* HfTi3C2N2 in P4/mmm, No. 123: r2SCAN meta-GGA average volume per atom 10.4 Å3/atom
* SnGe3 in R3m, No. 160, +0.5% (0001) biaxial strain: GGA-PBEsol average volume per atom 25.9 Å3/atom
* Ru4NiPd3P4 in P-43m: r2SCAN meta-GGA average volume per atom 13.9 Å3/atom
* LaPtBi2 in P4/nmm: SevenNet-l3i5 (machine-learned potential) average volume per atom 27.5 Å3/atom